DFT results

HSE predicts that a neutral S vacancy (next to 3 Mg and 3 Pb) in MgPb2S2Se [P3m1] (24-atom cell) has a mean outward relaxation of the nearest neighbours around the defect of 0.045 Å and a maximum host-atom displacement of 0.290 Å.

r²SCAN predicts that the V_Mg^{0} defect in Mg2ZnGa9 [P4/mmm, #123] (supercell size: 24 atoms) has a mean outward relaxation of the nearest neighbours around the defect of -0.095 Å and a maximum host-atom displacement of 0.295 Å.

r²SCAN gives the V_Sn^{0} defect (site 1 of 2) in beta-LiSn [I41/amd, #141] (supercell size: 24 atoms) a mean outward relaxation of the nearest neighbours around the defect of -0.055 Å and a maximum host-atom displacement of 0.260 Å.

r²SCAN gives the Na_K^{0} defect in MgZn2-type KNa2 (supercell size: 36 atoms) a mean outward relaxation of the nearest neighbours around the defect of -0.067 Å and a maximum host-atom displacement of 0.076 Å.